* chalcopyrite zinc silicon arsenide: HSE06 + SOC undoped conductivity σ divided by scattering time τ at 900 K 0.00019 ×10¹⁸ per Ω m s